{"compound": "hydroxylated (-111) surface of monoclinic HfO2 with 2.3 terminal and 2.3 bridging OH groups per nm²", "system": "Hf atom (bonded to 4 O, and to 2 O of the surface) of intact adsorbed Hf(OtBu)4, adsorbed at an areal density of 0.57/nm²", "method": "PBEsol ΔSCF on r2SCAN+rVV10 geometries", "remark": "not checked against measurements; less sure for a transition metal in a compound", "core-level Hf 4f7/2 binding-energy shift (relative to Hf bonded to 4 O in gaseous Hf(OtBu)4) [eV]": 0.23}
{"compound": "Pd(111) (clean surface)", "system": "Hf atom (bonded to 4 N, and to 2 Pd of the surface) of intact adsorbed Hf(NMe2)4, adsorbed at an areal density of 0.95/nm²", "method": "PBEsol ΔSCF on r2SCAN+rVV10 geometries", "remark": "not checked against measurements; less sure for a transition metal in a compound", "ΔBE Hf 4f7/2 + φ (ref. Hf bonded to 4 N in gaseous Hf(NMe2)4, φ of the adsorbate-free surface) [eV]": 0.38}
{"compound": "AlN(0001) with three OH and one H2O per four outermost Al atoms, one on each", "system": "Hf atom (bonded to 4 N, and to O of the surface) of intact adsorbed Hf(NMe2)4, adsorbed at an areal density of 1.00/nm²", "method": "HSE06 ΔSCF on r2SCAN+rVV10 geometries", "remark": "not checked against measurements; the slab has an unscreened polarization field; the surface is metastable, as it has a lower form; at best metastable, as a reacted form is lower; less sure for a transition metal in a compound", "XPS chemical shift of Hf 4f7/2 with respect to Hf bonded to 4 N in TDMAHf vapor [eV]": 0.09}
{"compound": "amorphous SiO2 with 4.1 OH per nm²", "system": "Hf atom (bonded to 4 O, and to O of the surface) of intact adsorbed Hf(OiPr)4, coverage 0.34 per nm²", "method": "HSE06 ΔSCF on r2SCAN+rVV10 geometries", "remark": "not checked against measurements; one small patch, and a learned potential made the glass; the surface is metastable, as it has a lower form; at best metastable, as a reacted form is lower; less sure for a transition metal in a compound", "core-level Hf 4f7/2 binding-energy shift (relative to Hf bonded to 4 O in gaseous Hf(OiPr)4) [eV]": 0.18}